DFT results

a perfect crystal of fcc Cu, pulled normal to (321) at 0 K with the lateral lattice held and no shear, in its smallest cell, which allows no slip, tension positive | PBEsol | normal stress σn (ε = 30%) 23.4 GPa | normal stress σn (ε = 33%) 23.1 GPa | normal stress σn (ε = 36%) 22.7 GPa